{"formula": "orthorhombic As1 Ba2 Mg1 P1", "sg": "#36", "xc": "r2SCAN+rVV10", "high-frequency edge of the phonon DOS [cm-1]": 319, "highest zone-center longitudinal optical phonon frequency [cm-1]": 319, "mean phonon frequency [cm-1]": 146, "ΘD from the first moment of the phonon DOS [K]": 280, "widest gap in the phonon density of states [cm-1]": 6, "zero-point energy correction [meV/atom]": 27.2}